Relaxed structures from a DFT study of Cd on Ge's site in Ge4SeS3 (P-1)

They can include metastable forms and reference structures, such as a clean host or a free molecule. Learned potentials proposed many of the starting structures, and made any amorphous part.

A periodic cell (CdGe31S24Se8), relaxed in r2SCAN+rVV10 with forces of up to 0.11 eV/Å left:
64
Lattice="2.3529 -11.3034 -0.0003 -11.5463 -0.0593 -0.0006 -3.515 2.8268 -10.6645" pbc="T T T"
Ge -1.087 -7.433 -9.512
Ge -10.251 -4.636 -9.462
Ge -6.881 -7.426 -9.432
Ge -8.01 -1.782 -9.427
Ge -11.475 1.01 -9.36
Ge -5.698 1.05 -9.37
S -12.615 -5.098 -9.286
Ge -4.53 -4.663 -9.263
Ge -2.195 -1.759 -9.31
S -9.253 -7.872 -9.094
S -3.474 -7.834 -9.105
S -6.941 -5.011 -9.054
S -10.386 -2.216 -9.096
S -8.08 0.631 -9.08
S -4.574 -2.216 -9.037
S -13.856 0.61 -9.041
S -9.829 -5.022 -7.067
Se -0.628 -7.652 -6.978
S -10.911 0.611 -7.009
S -5.172 0.648 -7.001
Se -6.389 -7.831 -6.942
S -4.139 -5.093 -6.913
Se -7.51 -2.142 -6.925
Cd -1.636 -4.659 -6.811
Se -1.685 -2.027 -6.804
Ge -3.898 -7.456 -6.715
Ge -9.657 -7.405 -6.732
Ge -7.443 -4.666 -6.684
Ge -10.744 -1.777 -6.711
Ge -4.998 -1.763 -6.691
Ge -8.559 0.976 -6.711
Ge -2.828 1.074 -6.672
Ge -9.912 -9.556 -3.969
Ge -4.159 -9.5 -3.978
Ge -7.69 -6.776 -3.966
Ge -11.088 -3.932 -3.958
Ge -5.317 -3.865 -3.968
Ge -8.876 -1.12 -3.97
Ge -3.081 -1.086 -3.954
Ge -1.886 -6.705 -3.936
S -7.54 -9.179 -3.662
S -1.783 -9.101 -3.687
Se -10.918 -6.447 -3.704
Se -5.172 -6.391 -3.738
S -8.732 -3.525 -3.672
Se -12.119 -0.776 -3.715
Se -6.363 -0.724 -3.74
S -2.955 -3.479 -3.639
S -4.622 -9.167 -1.6
S 1.151 -9.169 -1.606
S -8.046 -6.348 -1.592
S -2.296 -6.312 -1.589
S -5.808 -3.509 -1.597
S -0.007 -3.521 -1.61
S -9.252 -0.705 -1.589
S -3.499 -0.644 -1.591
Ge -7.007 -9.59 -1.309
Ge -1.244 -9.529 -1.312
Ge -8.188 -3.93 -1.3
Ge -2.398 -3.896 -1.288
Ge -10.41 -6.815 -1.182
Ge -4.683 -6.748 -1.249
Ge -11.621 -1.157 -1.229
Ge -5.869 -1.09 -1.249

A periodic cell (CdGe31S24Se8, charge +2), relaxed in r2SCAN+rVV10 with forces of up to 0.14 eV/Å left:
64
Lattice="2.3529 -11.3034 -0.0003 -11.5463 -0.0593 -0.0006 -3.515 2.8268 -10.6645" pbc="T T T"
Ge -4.802 -4.416 -9.938
Ge -12.514 -7.586 -9.446
Ge -6.773 -7.392 -9.441
Ge -8.084 -1.761 -9.426
Ge -2.234 -1.752 -9.375
Ge -5.612 0.865 -9.355
Ge -11.43 1.039 -9.377
S -3.294 -8.04 -9.168
Ge -10.5 -4.585 -9.209
S -4.664 -2.13 -9.159
S -9.138 -7.839 -9.109
S -7.02 -4.976 -9.119
S -10.47 -2.196 -9.058
S -13.827 0.635 -9.08
S -8.034 0.649 -9.102
S -1.494 -5.144 -8.977
S -3.058 -5.16 -7.531
Se -0.505 -7.757 -6.954
Se -6.131 -7.687 -6.985
S -9.798 -5.018 -6.974
S -5.123 0.551 -6.984
S -10.857 0.712 -7.027
Ge -3.518 -7.554 -6.86
Se -7.577 -2.097 -6.948
Se -1.752 -1.882 -6.882
Ge -9.525 -7.447 -6.762
Ge -7.413 -4.603 -6.728
Ge -5.043 -1.852 -6.741
Ge -10.806 -1.669 -6.682
Ge -2.722 0.98 -6.676
Ge -8.471 1.072 -6.741
Cd -1.716 -4.177 -5.543
Ge -9.872 -9.604 -4.023
Ge -4.196 -9.498 -4.022
Ge -7.673 -6.802 -3.974
Ge -8.962 -1.093 -3.992
Ge -1.837 -6.799 -3.915
Ge -11.097 -4.111 -3.851
Ge -5.507 -3.833 -3.888
Ge -3.161 -1 -3.934
Se -6.423 -0.73 -3.782
S -7.503 -9.199 -3.714
S -1.778 -9.135 -3.716
Se -10.893 -6.567 -3.681
Se -5.174 -6.345 -3.719
S -8.846 -3.542 -3.709
Se -12.159 -0.826 -3.72
S -3.15 -3.403 -3.511
S -4.622 -9.183 -1.647
S 1.182 -9.236 -1.631
S -8.073 -6.39 -1.565
S -0.063 -3.555 -1.605
S -5.951 -3.484 -1.557
S -9.277 -0.72 -1.609
S -3.556 -0.629 -1.593
S -2.355 -6.329 -1.525
Ge -1.222 -9.549 -1.35
Ge -7.021 -9.593 -1.345
Ge -8.313 -3.961 -1.268
Ge -5.971 -1.033 -1.269
Ge -10.401 -6.908 -1.195
Ge -4.788 -6.804 -1.231
Ge -11.632 -1.152 -1.241
Ge -2.421 -3.888 -1.131

A periodic cell (CdGe31S24Se8, charge -2), relaxed in r2SCAN+rVV10:
64
Lattice="2.3529 -11.3034 -0.0003 -11.5463 -0.0593 -0.0006 -3.515 2.8268 -10.6645" pbc="T T T"
Ge -6.88 -7.435 -9.445
Ge -1.08 -7.325 -9.438
Ge -10.359 -4.645 -9.421
Ge -8.018 -1.822 -9.407
Ge -2.238 -1.742 -9.396
Ge -11.52 1.042 -9.419
Ge -4.459 -4.68 -9.261
Ge -5.654 1.051 -9.344
S -9.266 -7.852 -9.101
S -3.464 -7.834 -9.09
S -6.911 -5.042 -9.112
S -10.404 -2.211 -9.096
S -4.609 -2.23 -9.074
S -13.895 0.649 -9.108
S -8.055 0.605 -9.073
S -12.68 -5.04 -9.049
S -9.772 -5.038 -7.05
S -10.937 0.639 -7.057
Se -6.392 -7.836 -6.952
S -5.134 0.607 -6.987
Se -0.614 -7.738 -6.922
S -4.151 -5.052 -6.949
Se -7.498 -2.189 -6.917
Se -1.772 -1.983 -6.929
Ge -9.653 -7.419 -6.714
Ge -3.892 -7.388 -6.71
Ge -7.388 -4.722 -6.731
Ge -10.851 -1.751 -6.738
Ge -4.969 -1.806 -6.72
Ge -8.582 0.966 -6.723
Ge -2.764 1.02 -6.698
Cd -1.543 -4.626 -6.207
Ge -1.832 -6.653 -4.181
Ge -11.168 -3.939 -4.1
Ge -9.949 -9.542 -3.962
Ge -4.068 -9.51 -3.978
Ge -7.709 -6.776 -3.961
Ge -8.868 -1.215 -3.962
Ge -5.428 -3.819 -3.949
Ge -3.164 -1.007 -3.931
Se -12.168 -0.767 -3.766
S -7.551 -9.191 -3.679
Se -10.916 -6.415 -3.733
Se -5.209 -6.366 -3.749
S -8.606 -3.585 -3.668
Se -6.366 -0.738 -3.718
S -1.716 -9.219 -3.649
S -3.056 -3.409 -3.634
S -2.308 -6.263 -1.729
S -0.11 -3.518 -1.657
S -4.614 -9.17 -1.619
S 1.14 -9.158 -1.594
S -8.079 -6.369 -1.58
S -5.8 -3.531 -1.561
S -9.288 -0.731 -1.602
S -3.48 -0.683 -1.54
Ge -7.016 -9.595 -1.334
Ge -1.266 -9.549 -1.312
Ge -4.638 -6.735 -1.284
Ge -8.217 -3.936 -1.331
Ge -2.49 -3.88 -1.314
Ge -0.14 -1.128 -1.276
Ge -10.457 -6.796 -1.203
Ge -5.86 -1.117 -1.22

A periodic cell (CdGe31S24Se8, charge -1, atomic moments summing to 0.5 μB), relaxed in r2SCAN+rVV10:
64
Lattice="2.3529 -11.3034 -0.0003 -11.5463 -0.0593 -0.0006 -3.515 2.8268 -10.6645" pbc="T T T"
Ge -1.08 -7.365 -9.468
Ge -6.869 -7.433 -9.433
Ge -10.323 -4.637 -9.434
Ge -8.017 -1.801 -9.416
Ge -2.201 -1.764 -9.351
Ge -11.49 1.026 -9.39
Ge -5.674 1.05 -9.358
Ge -4.469 -4.676 -9.25
S -9.249 -7.859 -9.095
S -3.465 -7.836 -9.094
S -12.66 -5.059 -9.122
S -6.908 -5.031 -9.084
S -10.397 -2.206 -9.093
S -4.579 -2.228 -9.063
S -13.867 0.62 -9.087
S -8.067 0.619 -9.079
S -9.785 -5.026 -7.058
Se -0.612 -7.723 -6.952
S -10.925 0.633 -7.031
S -5.144 0.625 -7.002
Se -6.383 -7.829 -6.942
S -4.112 -5.062 -6.929
Se -7.503 -2.165 -6.924
Se -1.736 -2.013 -6.872
Ge -9.655 -7.409 -6.724
Ge -3.885 -7.408 -6.714
Ge -7.402 -4.694 -6.713
Ge -10.812 -1.759 -6.724
Ge -4.981 -1.785 -6.717
Ge -8.569 0.975 -6.72
Ge -2.78 1.031 -6.695
Cd -1.515 -4.688 -6.415
Ge -9.927 -9.549 -3.968
Ge -4.131 -9.501 -3.984
Ge -7.694 -6.772 -3.962
Ge -1.865 -6.692 -4.026
Ge -11.127 -3.941 -4.026
Ge -5.35 -3.85 -3.977
Ge -8.878 -1.147 -3.972
Ge -3.109 -1.053 -3.963
S -7.545 -9.18 -3.67
S -1.761 -9.132 -3.682
Se -10.918 -6.434 -3.698
Se -5.183 -6.382 -3.74
S -8.707 -3.546 -3.688
Se -12.135 -0.771 -3.742
Se -6.365 -0.729 -3.739
S -2.989 -3.45 -3.642
S -4.616 -9.168 -1.61
S 1.153 -9.166 -1.598
S -8.057 -6.353 -1.58
S -2.303 -6.29 -1.645
S -5.809 -3.515 -1.6
S -0.05 -3.516 -1.633
S -9.266 -0.708 -1.596
S -3.489 -0.651 -1.584
Ge -7.01 -9.585 -1.319
Ge -1.247 -9.529 -1.313
Ge -4.665 -6.743 -1.256
Ge -8.204 -3.928 -1.326
Ge -2.43 -3.887 -1.297
Ge -10.42 -6.812 -1.163
Ge -11.647 -1.167 -1.246
Ge -5.862 -1.098 -1.245

A periodic cell (CdGe31S24Se8), relaxed in r2SCAN+rVV10:
64
Lattice="2.3529 -11.3034 -0.0003 -11.5463 -0.0593 -0.0006 -3.515 2.8268 -10.6645" pbc="T T T"
Cd -1.19 -7.303 -9.763
Ge -6.83 -7.487 -9.384
Ge -10.299 -4.591 -9.384
Ge -4.497 -4.63 -9.358
Ge -8.006 -1.804 -9.399
Ge -2.225 -1.732 -9.404
Ge -5.73 1.017 -9.366
Ge -11.448 0.996 -9.292
S -3.622 -7.931 -9.157
S -12.653 -4.844 -9.151
S -6.88 -5.055 -9.065
S -10.363 -2.188 -9.074
S -4.603 -2.208 -9.072
S -8.102 0.585 -9.057
S -9.203 -7.896 -9.03
S -13.84 0.626 -9.036
Se -0.579 -7.768 -7.095
S -3.935 -5.063 -7.03
S -9.765 -5.036 -7.027
S -5.179 0.633 -7.013
Se -6.337 -7.836 -6.888
Se -7.494 -2.186 -6.914
Se -1.744 -2.097 -6.913
S -10.926 0.598 -6.941
Ge -3.791 -7.48 -6.789
Ge -1.555 -4.648 -6.781
Ge -9.678 -7.433 -6.686
Ge -7.389 -4.716 -6.711
Ge -10.781 -1.807 -6.692
Ge -4.98 -1.767 -6.709
Ge -8.545 0.956 -6.682
Ge -2.814 1.068 -6.682
Ge -8.799 -1.186 -4.052
Ge -9.923 -9.522 -3.962
Ge -4.202 -9.52 -3.96
Ge -11.081 -3.868 -3.961
Ge -5.288 -3.877 -3.981
Ge -3.08 -1.082 -3.978
Ge -7.694 -6.773 -3.931
Ge -1.964 -6.696 -3.948
Se -6.318 -0.745 -3.752
S -1.847 -9.1 -3.654
Se -10.982 -6.386 -3.723
Se -5.174 -6.406 -3.73
S -8.694 -3.571 -3.668
S -2.92 -3.483 -3.66
Se -12.117 -0.733 -3.679
S -7.559 -9.179 -3.57
S -9.171 -0.772 -1.657
S -4.692 -9.187 -1.557
S 1.069 -9.083 -1.6
S -8.083 -6.352 -1.569
S -2.327 -6.287 -1.568
S -5.765 -3.534 -1.609
S -3.478 -0.649 -1.611
S -0.018 -3.426 -1.547
Ge -7.009 -9.706 -1.275
Ge -1.303 -9.539 -1.289
Ge -8.156 -3.929 -1.293
Ge -2.438 -3.857 -1.284
Ge -5.84 -1.115 -1.25
Ge -10.473 -6.72 -1.225
Ge -4.713 -6.733 -1.221
Ge -11.517 -1.112 -1.248

A periodic cell (CdGe31S24Se8, charge +2), relaxed in r2SCAN+rVV10 with forces of up to 0.21 eV/Å left:
64
Lattice="2.3529 -11.3034 -0.0003 -11.5463 -0.0593 -0.0006 -3.515 2.8268 -10.6645" pbc="T T T"
Cd -12.807 -7.102 -10.365
Ge -6.819 -7.416 -9.43
Ge -10.356 -4.538 -9.421
Ge -13.728 -1.88 -9.405
Ge -7.95 -1.776 -9.374
Ge -4.512 -4.693 -9.332
Ge -11.402 0.94 -9.329
Ge -5.497 0.919 -9.231
S -9.201 -7.898 -9.127
S -6.93 -5.017 -9.07
S -12.697 -4.84 -9.108
S -4.58 -2.283 -9.068
S -10.335 -2.151 -9.059
S -13.787 0.573 -9.062
S -7.93 0.645 -9.012
S -2.949 -7.995 -8.615
Se -0.89 -7.899 -7.186
Ge -9.968 -7.399 -6.964
S -9.813 -5.062 -7.041
S -10.868 0.62 -6.968
Se -6.433 -7.809 -6.928
S -4.012 -4.998 -6.943
Se -7.474 -2.202 -6.891
Se -1.742 -2.081 -6.895
S -5.031 0.448 -6.923
Ge -7.413 -4.733 -6.706
Ge -1.605 -4.644 -6.725
Ge -4.921 -1.95 -6.679
Ge -10.757 -1.792 -6.678
Ge -2.716 0.949 -6.719
Ge -8.491 0.978 -6.676
Ge -4.043 -7.294 -6.282
Ge -9.861 -9.547 -4.105
Ge -8.753 -1.209 -4.082
Ge -11.081 -3.817 -3.996
Ge -5.297 -3.832 -3.96
Ge -4.24 -9.537 -3.949
Ge -7.75 -6.788 -3.933
Ge -2.031 -6.649 -3.901
Ge -3.068 -1.058 -3.923
Se -11.048 -6.342 -3.794
S -1.889 -9.077 -3.697
Se -5.231 -6.384 -3.722
S -8.677 -3.59 -3.691
Se -12.093 -0.722 -3.705
Se -6.285 -0.744 -3.738
S -7.53 -9.201 -3.59
S -2.919 -3.463 -3.637
S 0.96 -9.006 -1.754
S -9.14 -0.808 -1.674
S -8.14 -6.358 -1.595
S -5.756 -3.534 -1.589
S -0.011 -3.413 -1.572
S -3.462 -0.599 -1.571
S -4.699 -9.193 -1.526
S -2.344 -6.286 -1.527
Ge -1.386 -9.49 -1.384
Ge -6.987 -9.774 -1.344
Ge 0.988 -6.593 -1.321
Ge -8.162 -3.923 -1.313
Ge -2.433 -3.827 -1.274
Ge -11.482 -1.11 -1.291
Ge -4.719 -6.73 -1.174
Ge -5.823 -1.118 -1.231

A periodic cell (CdGe31S24Se8, charge -2), relaxed in r2SCAN+rVV10:
64
Lattice="2.3529 -11.3034 -0.0003 -11.5463 -0.0593 -0.0006 -3.515 2.8268 -10.6645" pbc="T T T"
Cd -12.651 -7.398 -9.855
Ge -6.816 -7.492 -9.399
Ge -10.326 -4.573 -9.359
Ge -13.743 -1.83 -9.4
Ge -8.021 -1.797 -9.415
Ge -11.474 1.024 -9.39
Ge -5.743 1.055 -9.38
Ge -4.45 -4.671 -9.348
S -9.219 -7.857 -9.124
S -3.62 -7.905 -9.127
S -6.851 -5.064 -9.068
S -12.67 -4.832 -9.086
S -4.57 -2.244 -9.079
S -13.857 0.617 -9.084
S -8.113 0.593 -9.06
S -10.377 -2.166 -9.046
Se -0.58 -7.757 -7.04
S -3.93 -5.075 -7.011
S -9.744 -5.034 -7.01
S -10.961 0.645 -7.004
S -5.163 0.616 -7.022
Se -6.365 -7.824 -6.875
Se -7.48 -2.18 -6.931
Se -1.745 -2.072 -6.882
Ge -3.796 -7.502 -6.79
Ge -1.547 -4.639 -6.757
Ge -9.665 -7.452 -6.724
Ge -7.376 -4.71 -6.708
Ge -4.971 -1.776 -6.711
Ge -10.798 -1.741 -6.666
Ge -8.59 0.97 -6.679
Ge -2.792 1.072 -6.7
Ge -1.876 -6.796 -4.088
Ge -9.964 -9.509 -3.963
Ge -4.108 -9.524 -3.995
Ge -7.694 -6.844 -3.903
Ge -5.27 -3.904 -3.934
Ge -11.117 -3.845 -3.94
Ge -8.877 -1.092 -3.923
Ge -3.033 -1.094 -3.914
S -1.697 -9.201 -3.774
Se -10.93 -6.397 -3.844
Se -6.35 -0.759 -3.763
Se -5.172 -6.431 -3.708
S -8.715 -3.497 -3.685
S -2.896 -3.514 -3.633
Se -12.104 -0.713 -3.611
S -7.614 -9.201 -3.478
S -4.418 -9.234 -1.654
S 1.014 -9.019 -1.66
S -2.244 -6.385 -1.66
S -8.14 -6.306 -1.576
S 0.057 -3.652 -1.594
S -5.79 -3.535 -1.593
S -3.502 -0.645 -1.575
S -9.202 -0.749 -1.519
Ge -1.36 -9.478 -1.39
Ge 0.968 -6.585 -1.333
Ge -2.306 -3.979 -1.293
Ge -8.203 -3.902 -1.331
Ge -5.859 -1.095 -1.268
Ge -4.595 -6.883 -1.248
Ge -7.054 -9.717 -1.036
Ge -11.53 -1.045 -1.035

A periodic cell (CdGe31S24Se8, charge -1, atomic moments summing to 0.6 μB), relaxed in r2SCAN+rVV10:
64
Lattice="2.3529 -11.3034 -0.0003 -11.5463 -0.0593 -0.0006 -3.515 2.8268 -10.6645" pbc="T T T"
Cd -12.635 -7.427 -9.778
Ge -6.814 -7.49 -9.388
Ge -10.312 -4.594 -9.372
Ge -13.749 -1.82 -9.407
Ge -8.003 -1.8 -9.409
Ge -5.724 1.044 -9.377
Ge -4.472 -4.651 -9.349
Ge -11.454 1.002 -9.342
S -9.194 -7.889 -9.069
S -3.595 -7.913 -9.14
S -6.866 -5.058 -9.067
S -12.655 -4.864 -9.122
S -10.361 -2.186 -9.069
S -4.581 -2.225 -9.079
S -13.839 0.609 -9.056
S -8.094 0.592 -9.065
Se -0.566 -7.769 -7.027
S -3.926 -5.067 -7.018
S -9.75 -5.041 -7.016
S -10.928 0.611 -6.979
S -5.16 0.624 -7.019
Se -6.341 -7.83 -6.878
Se -7.484 -2.18 -6.924
Se -1.736 -2.094 -6.899
Ge -3.787 -7.489 -6.79
Ge -1.541 -4.649 -6.774
Ge -9.655 -7.45 -6.701
Ge -7.38 -4.711 -6.711
Ge -10.777 -1.787 -6.691
Ge -4.971 -1.771 -6.717
Ge -8.553 0.96 -6.685
Ge -2.791 1.06 -6.69
Ge -9.943 -9.521 -3.977
Ge -4.167 -9.523 -3.972
Ge -1.928 -6.74 -4.001
Ge -5.282 -3.887 -3.956
Ge -8.842 -1.142 -3.987
Ge -3.059 -1.09 -3.956
Ge -7.69 -6.803 -3.931
Ge -11.095 -3.862 -3.947
Se -10.957 -6.395 -3.772
Se -6.337 -0.752 -3.755
S -1.787 -9.144 -3.698
Se -5.171 -6.416 -3.717
S -8.703 -3.54 -3.674
Se -12.109 -0.731 -3.681
S -7.582 -9.192 -3.559
S -2.912 -3.496 -3.646
S -4.593 -9.205 -1.591
S 1.057 -9.07 -1.628
S -8.108 -6.337 -1.58
S -2.294 -6.332 -1.602
S -5.779 -3.532 -1.6
S 0.016 -3.513 -1.565
S -9.205 -0.742 -1.6
S -3.485 -0.65 -1.595
Ge -1.312 -9.52 -1.328
Ge 1.033 -6.647 -1.273
Ge -8.18 -3.92 -1.31
Ge -2.377 -3.91 -1.283
Ge -5.85 -1.104 -1.255
Ge -7.022 -9.671 -1.2
Ge -4.666 -6.792 -1.225
Ge -11.562 -1.093 -1.178

A periodic cell (CdGe31S24Se8, charge +1, atomic moments summing to 0.6 μB), relaxed in r2SCAN+rVV10:
64
Lattice="2.3529 -11.3034 -0.0003 -11.5463 -0.0593 -0.0006 -3.515 2.8268 -10.6645" pbc="T T T"
Cd -12.103 -7.817 -9.717
Ge -6.897 -7.408 -9.53
Ge -2.289 -1.714 -9.497
Ge -7.907 -1.909 -9.414
Ge -5.468 0.571 -9.353
Ge -11.348 0.915 -9.351
Ge -9.858 -4.777 -9.262
Ge -4.635 -4.541 -9.241
S -10.257 -2.412 -9.102
S -7.867 0.498 -9.127
S -9.159 -7.996 -9.013
S -3.249 -6.935 -9.035
S -1.961 -5.287 -9.046
S -7.236 -5.01 -9.02
S -4.705 -1.886 -9.032
S -13.738 0.592 -9.019
Se -6.243 -7.857 -7.07
Se -0.49 -7.808 -6.975
Se -1.718 -2.161 -7.021
S -10.755 0.479 -7.049
S -5.151 0.816 -6.971
S -9.908 -5.084 -6.9
Se -7.515 -2.174 -6.867
S -4.396 -4.701 -6.812
Ge -8.368 0.915 -6.768
Ge -10.698 -1.935 -6.739
Ge -9.611 -7.507 -6.582
Ge -3.903 -7.109 -6.618
Ge -7.501 -4.71 -6.563
Ge -1.942 -4.61 -6.621
Ge -5.025 -1.617 -6.571
Ge -2.739 1.039 -6.611
Ge -9.914 -9.569 -4.063
Ge -4.177 -9.505 -3.978
Ge -1.945 -6.704 -3.987
Ge -11.084 -3.891 -3.96
Ge -8.823 -1.168 -4.03
Ge -7.74 -6.784 -3.922
Ge -5.362 -3.824 -3.893
Ge -3.081 -1.038 -3.925
Se -10.96 -6.425 -3.781
Se -12.105 -0.779 -3.783
S -7.553 -9.191 -3.717
S -1.805 -9.108 -3.727
Se -5.215 -6.371 -3.738
S -8.701 -3.567 -3.656
Se -6.323 -0.724 -3.744
S -2.965 -3.443 -3.635
S 1.131 -9.14 -1.725
S -9.213 -0.732 -1.683
S -4.627 -9.17 -1.6
S -8.123 -6.4 -1.553
S -2.352 -6.284 -1.588
S -0.006 -3.5 -1.584
S -3.456 -0.606 -1.558
S -5.791 -3.521 -1.537
Ge -7.058 -9.64 -1.371
Ge -1.243 -9.482 -1.384
Ge -4.716 -6.751 -1.278
Ge 1.031 -6.736 -1.307
Ge -8.192 -3.971 -1.287
Ge -2.401 -3.875 -1.323
Ge -11.584 -1.088 -1.3
Ge -5.825 -1.083 -1.238

A periodic cell (CdGe31S24Se8), relaxed in r2SCAN+rVV10:
64
Lattice="2.3529 -11.3034 -0.0003 -11.5463 -0.0593 -0.0006 -3.515 2.8268 -10.6645" pbc="T T T"
Ge -12.564 -7.467 -9.461
Ge -6.833 -7.294 -9.454
Ge -10.301 -4.619 -9.356
Ge -4.621 -4.615 -9.377
Ge -13.759 -1.85 -9.435
Ge -8.045 -1.767 -9.439
Ge -11.419 1.005 -9.385
Ge -5.67 0.987 -9.382
S -3.371 -7.891 -9.09
S -9.138 -7.842 -9.121
S -12.68 -5.053 -9.061
S -10.419 -2.197 -9.074
S -4.616 -2.236 -9.12
S -13.817 0.581 -9.093
S -8.074 0.651 -9.071
S -6.99 -4.928 -9.006
S -3.997 -5.03 -7.075
Se -6.315 -7.781 -7.023
Se -0.509 -7.801 -6.951
S -9.805 -5.025 -6.986
S -10.932 0.631 -7.017
S -5.121 0.609 -7.025
Se -7.536 -2.1 -6.932
Se -1.757 -2.124 -6.922
Ge -9.569 -7.427 -6.712
Ge -3.814 -7.42 -6.722
Ge -1.622 -4.65 -6.702
Ge -10.79 -1.773 -6.699
Ge -5.009 -1.788 -6.713
Ge -8.554 0.993 -6.711
Ge -2.735 0.977 -6.723
Ge -7.452 -4.61 -6.62
Ge -4.102 -9.509 -3.995
Ge -1.923 -6.785 -3.956
Ge -7.729 -6.741 -3.969
Ge -11.132 -3.892 -3.958
Ge -5.326 -3.856 -3.988
Ge -9.971 -9.499 -3.876
Ge -8.883 -1.075 -3.946
Ge -3.133 -1.11 -3.881
Se -5.204 -6.379 -3.805
S -7.573 -9.135 -3.696
Se -10.959 -6.416 -3.725
S -8.756 -3.486 -3.677
S -2.953 -3.531 -3.672
Se -12.164 -0.735 -3.721
Se -6.365 -0.73 -3.733
S -1.806 -9.121 -3.528
S -4.659 -9.144 -1.657
S -8.071 -6.296 -1.596
S -2.339 -6.343 -1.602
S -5.843 -3.545 -1.61
S -0.048 -3.48 -1.594
S -9.285 -0.656 -1.588
S 1.308 -9.068 -1.496
S -3.508 -0.892 -1.511
Ge -7.039 -9.523 -1.333
Ge -4.719 -6.736 -1.316
Ge -8.217 -3.896 -1.329
Ge -2.449 -3.914 -1.306
Ge -11.651 -1.122 -1.251
Ge -10.422 -6.767 -1.234
Ge -5.858 -1.149 -1.246
Cd -1.153 -9.665 -1.004

A periodic cell (CdGe31S24Se8, charge +2), relaxed in r2SCAN+rVV10 with forces of up to 0.11 eV/Å left:
64
Lattice="2.3529 -11.3034 -0.0003 -11.5463 -0.0593 -0.0006 -3.515 2.8268 -10.6645" pbc="T T T"
Ge -2.253 -1.788 -9.515
Ge -8.094 -1.733 -9.489
Ge -6.89 -7.266 -9.419
Ge -11.397 1.003 -9.392
Ge -12.487 -7.525 -9.335
Ge -10.303 -4.634 -9.328
Ge -4.738 -4.601 -9.296
Ge -5.653 0.93 -9.328
S -4.652 -2.244 -9.19
S -9.181 -7.843 -9.102
S -10.455 -2.196 -9.091
S -13.826 0.57 -9.131
S -8.072 0.701 -9.129
S -12.688 -5.103 -9.016
S -7.064 -4.9 -8.98
S -3.281 -7.989 -8.933
S -4.048 -4.995 -7.058
Se -6.376 -7.758 -6.993
S -9.836 -5.029 -6.954
Se -7.586 -2.07 -6.978
S -10.924 0.627 -7.028
S -5.1 0.563 -7.013
Se -0.508 -7.891 -6.851
Se -1.755 -2.198 -6.919
Ge -5.066 -1.83 -6.776
Ge -2.707 0.896 -6.768
Ge -8.552 1.01 -6.752
Ge -9.558 -7.441 -6.674
Ge -1.654 -4.726 -6.704
Ge -10.747 -1.772 -6.714
Ge -3.916 -7.377 -6.575
Ge -7.503 -4.573 -6.575
Ge -2.846 -1.381 -4.472
Ge -7.774 -6.734 -3.988
Ge -5.259 -3.864 -4.005
Ge -11.086 -3.832 -3.95
Ge -9.015 -1.03 -4.024
Ge -10.001 -9.476 -3.87
Ge -3.853 -9.541 -3.905
Ge -2.046 -6.367 -3.914
Se -5.265 -6.372 -3.786
Se -6.532 -0.701 -3.837
S -7.565 -9.12 -3.706
Se -11.081 -6.352 -3.729
S -2.793 -3.805 -3.718
S -8.726 -3.434 -3.719
Se -12.126 -0.726 -3.743
S -1.578 -9.935 -3.295
S -3.739 -0.292 -1.985
S -5.767 -3.417 -1.663
S -4.605 -9.148 -1.641
S -8.103 -6.236 -1.632
S 0.034 -3.504 -1.555
S -9.34 -0.629 -1.635
S 1.363 -9.03 -1.496
S -2.342 -6.369 -1.53
Ge -7.037 -9.496 -1.355
Ge -8.174 -3.832 -1.382
Ge -6.041 -1.001 -1.381
Ge -4.742 -6.753 -1.288
Ge -10.433 -6.739 -1.254
Ge -2.358 -3.936 -1.263
Ge -0.119 -1.078 -1.224
Cd -0.855 -9.617 -0.307

A periodic cell (CdGe31S24Se8, charge -2), relaxed in r2SCAN+rVV10:
64
Lattice="2.3529 -11.3034 -0.0003 -11.5463 -0.0593 -0.0006 -3.515 2.8268 -10.6645" pbc="T T T"
Ge -6.793 -7.226 -9.835
Ge -4.574 -4.667 -9.532
Ge -7.982 -1.801 -9.398
Ge -2.324 -1.7 -9.435
Ge -11.528 1.125 -9.372
Ge -12.5 -7.539 -9.344
Ge -10.26 -4.664 -9.334
Ge -5.589 0.938 -9.302
S -12.635 -5.077 -9.072
S -6.924 -4.926 -9.15
S -10.377 -2.219 -9.088
S -4.678 -2.056 -9.099
S -8.023 0.601 -9.079
S -3.329 -7.952 -9.024
S -9.424 -7.836 -9.044
S -13.9 0.64 -9.029
Se -6.309 -7.767 -7.153
S -3.995 -5.077 -7.093
S -9.737 -5.05 -6.984
Se -1.775 -2.12 -6.955
S -10.939 0.642 -7.036
Se -7.521 -2.168 -6.905
S -5.163 0.611 -6.928
Se -0.615 -7.745 -6.832
Ge -9.608 -7.477 -6.714
Ge -3.828 -7.466 -6.712
Ge -7.355 -4.708 -6.743
Ge -1.655 -4.667 -6.73
Ge -10.803 -1.757 -6.748
Ge -4.986 -1.81 -6.74
Ge -8.562 1.07 -6.75
Ge -2.799 1.026 -6.623
Ge -4.098 -9.502 -3.98
Ge -7.658 -6.771 -4.005
Ge -1.929 -6.779 -3.971
Ge -11.115 -3.885 -3.957
Ge -5.301 -3.902 -4.011
Ge -9.907 -9.484 -3.896
Ge -8.861 -1.079 -3.941
Ge -3.118 -1.105 -3.909
Se -5.153 -6.42 -3.752
S -7.498 -9.154 -3.691
Se -10.952 -6.402 -3.72
S -8.745 -3.486 -3.655
S -2.94 -3.541 -3.713
Se -12.14 -0.73 -3.747
Se -6.344 -0.737 -3.739
S -1.8 -9.128 -3.619
S 1.342 -9.094 -1.553
S -8.041 -6.311 -1.616
S -2.306 -6.312 -1.589
S -5.803 -3.567 -1.63
S -0.065 -3.453 -1.596
S -3.453 -0.872 -1.576
S -9.281 -0.658 -1.573
S -4.607 -9.17 -1.539
Ge -7.018 -9.532 -1.291
Ge -8.177 -3.92 -1.306
Ge -2.464 -3.873 -1.324
Ge -5.783 -1.163 -1.258
Ge -11.672 -1.088 -1.262
Ge -10.388 -6.808 -1.237
Ge -4.669 -6.741 -1.232
Cd -1.203 -9.545 -0.947
